compound, space group, system, theory, remark, result
an extra H atom in amorphous Mo2C, -, "in one cell, at the highest saddle of the easiest endless path, with nearby atoms Mo 1.78, Mo 1.87, Mo 1.89 Å away", r2SCAN meta-GGA, a learned potential made the glass, "imaginary vibrational frequency of H in the fixed host (lowest of three modes) 778 cm⁻¹; H vibrational frequency (host atoms fixed, middle of three modes) 1349 cm-1; hydrogen vibrational wavenumber in the fixed host (highest of three modes) 1689 cm-1"
bond scission of adsorbed N(CH₃)₂ that gives CH₃NCH₂* and H* on molybdenum (110), -, -, harmonic transition-state theory on optB88-vdW//rev-vdW-DF2, the same calculation in rev-vdW-DF2 missed its lab check on barriers, base-10 logarithm of the forward reaction rate constant in s⁻¹ at 200 °C 5.9; base-10 logarithm of the forward reaction rate constant in s⁻¹ at 300 °C 7.1; base-10 logarithm of the forward reaction rate constant in s⁻¹ at 400 °C 8.0; log10 of the reverse reaction rate per site in s⁻¹ at unit coverages and 300 °C 0.2
an adatom of W on free-standing monolayer 2H-WSe2, -, -, rev-vdW-DF2, the same atoms are lower as another defect; such values missed their lab check, trap level Et − Ev (2+/+) -0.54 eV; trap depth Ec − Et (2+/+) 2.14 eV; charge-state transition energy E(+2/+1) on the absolute vacuum scale -5.86 eV; trap level Et − Ev (+/0) 0.28 eV; trap depth Ec − Et (+/0) 1.32 eV; charge-state transition energy E(+1/0) on the absolute vacuum scale -5.04 eV
dissociation of adsorbed Si₂H₆ into 2 adsorbed SiH₃ on Ru(0001) at a Si precoverage of 11.8 nm⁻², -, A = 1.02 nm², rev-vdW-DF2, "this method missed its lab check on clean surfaces' barriers; the layer has a lower arrangement that the search missed; a lower path, on which other bonds change too, may exist", Ea from the adsorbed reactant 0.68 eV; ETS relative to the gas-phase reactant 0.30 eV
sinoite (disilicon dinitride oxide), -, "Vac_O-Vac_O, charge -1, spin 1/2, about Cs symmetry, nucleus: Si with 1 O at 1.64 Å and 3 N at 1.72 to 1.73 Å, 3.07 Å from the atom with the most spin, mean of 2 alike", r2SCAN on HSE06 geometries, the isotropic part lacks core polarization, isotropic ²⁹Si hyperfine parameter A_iso -60.9 MHz; anisotropic part b of the silicon-29 hyperfine interaction (where A∥ = a + 2b) -2.42 MHz
reaction ScCp2* + AlH(CH3)2Cl* → Sc(CH3)Cp2* + AlH(CH3)Cl* on Al/Sc-terminated Al3Sc(111), -, -, RPBE//rev-vdW-DF2, "only an estimate, as no saddle converged", barrier height from the separately adsorbed reactants 1.01 eV
the first transition state in the aqueous cleavage of the Si-N bond of Si(NH2)2F-NHSiH3 (a cluster model of silicon nitride) by HCl, -, "3 further explicit waters, etchant at 1 mol/L, its parts already together, associative path; at this point: Si-O forms", B3LYP-D4/C-PCM, -, Si–N(leaving group) distance 1.693 Å; magnitude of the imaginary wavenumber 66 cm-1; silicon–oxygen separation along the forming bond 2.579 Å; attack angle relative to the bond to the leaving group 80 deg
NH3 adsorbed on N-terminated ε-TaN(10-11), -, -, rev-vdW-DF2, this method missed its lab check, "surface binding energy of the adsorbate, Eb (negative if bound) -1.69 eV"
amorphous InGaZnO₄ with a low mass density of 5.24 g cm⁻³, -, "O atom (neighbours Ga at 1.83 Å (which has 4 O), In at 2.09 Å (5 O), In at 2.19 Å (5 O)), pristine, quenched model 4, 1 eV broadening, energies calibrated against the measured ZnO peak", LAK with a full core hole on r2SCAN geometries, such values missed their lab check; a learned potential made the glass, oxygen K-edge photoabsorption onset (defined by σ reaching 0.25 Mb) 531.58 eV; normalized first moment of the O K-edge XAS spectrum over 528–548 eV 538.58 eV; photon energy of the 1st of 4 absorption maxima at the oxygen K edge 533.0 eV; energy of the 2nd of 4 peaks in the O K-edge XANES 536.6 eV; O K-edge XANES peak position (peak 3 of 4) 539.7 eV; O K-edge NEXAFS peak position (4th of 4) 543.5 eV
monoclinic zirconia, P2₁/c, "As_O, O site (3 × Zr, 2.05–2.16 Å), q = -1", r2SCAN meta-GGA, such values missed their lab check, "initial-state ΔBE(O 1s) vs. defect-free crystal (single atom at r = 3.1 Å from defect center) -0.14 eV; O 1s binding energy shift from the defect-free crystal in the initial-state approximation, for one atom 3.2 Å from the defect centre (lower value of 2 site types at this distance) -0.11 eV; O 1s BE shift vs. defect-free bulk in the initial-state approximation (single atom 3.2 Å from the defect centre, higher-valued of 2 environments at this distance) -0.04 eV; initial-state ΔBE(O 1s) vs. defect-free crystal (single atom at r = 4.8 Å from defect center) -0.29 eV"
TiO₂ (anatase), -, "(001) film coherently strained by -0.5% in plane, I41/amd, undistorted anatase frame with a ≤ b, monodomain at 0 K and fixed strain", r2SCAN+rVV10 with PBEsol's Born charges and ε∞, this method missed its lab check, "effective dielectric constant perpendicular to the film plane over a ±1 MV/cm field range 27.9; out-of-plane polarization change ΔP⊥ under an applied field of 1 MV/cm 2.38 μC cm⁻²; stored energy density U (E = 1 MV/cm, out of plane) 1.21 J/cm³"
"Zn₀.₆₇Mg₀.₃₃O:S (wurtzite, 4.17% of anion sites substituted)", -, "zero pressure, one Zn₃₂Mg₁₆O₄₆S₂ SQS, single-domain state", DFT-LDA, not checked against measurements, "piezoelectric modulus e33 1.46 C/m2; piezoelectric modulus e31 -0.65 C/m2; piezoelectric modulus e15 -0.48 C/m2; thin-film piezoelectric stress constant e31,f (clamped) -1.46 C/m2"